Rb2BaHgF8 in P2/m; DFT-HSE06; calculated least direct gap: 1.74 eV; calculated band gap with spin-orbit coupling: 1.74 eV
AgAsS2 in P21; DFT-HSE06; calculated least direct gap: 1.96 eV; calculated band gap with spin-orbit coupling: 1.71 eV; vs lab value: AgAsS2 (phase not stated): smallest direct gap 2.14 eV (293 K, photoconductivity spectral maximum), band gap 2.11 eV (295 K, indirect, polarization parallel to crystal axis, indirect absorption edge)
Cs2RbUBr8 in P2/m; r2SCAN+rVV10; calculated least direct gap: 0.46 eV; calculated band gap with spin-orbit coupling: 0.35 eV
SrAgP in P63/mmc; DFT-HSE06; calculated least direct gap: 0.90 eV; calculated band gap with spin-orbit coupling: 0.89 eV